Computed values

AlCoNiTi [Pmmm] was studied in MACE-MPA-0 (machine-learned potential) (remark: doubtful: it relaxed to a cell whose proportions differ from the given one's by over 8%; without LO-TO splitting), where its top zone-centre optical mode equals 332 cm⁻¹.
PdPtS2Se2 [P21/c] (-0.8% biaxial strain in the (001) plane) was studied in LDA, where its hole effective mass (harmonic mean over directions) equals 0.607 mₑ.